According to r²SCAN, amorphous Zr63N37 (remark: a learned potential made the glass) has a density of 6.502 g/cm^3, an average CN of 10.2, an average bond length d_avg of 2.823 Å and a formation energy E_f of -1.20 eV per atom.